{"formula": "SiGe5O12", "sg": "Cm", "xc": "MS2", "remark": "doubtful: it includes the strain energy of another functional's geometry", "enthalpy of mixing ΔH_mix from the Ibam end members SiO₂ and GeO₂ [meV atom⁻¹]": 7.316}